Calculated properties

PET-OMat-S (machine-learned potential) predicts that TiNbV2N4 (P3m1, #156) has a formation enthalpy of -1.17 eV atom⁻¹.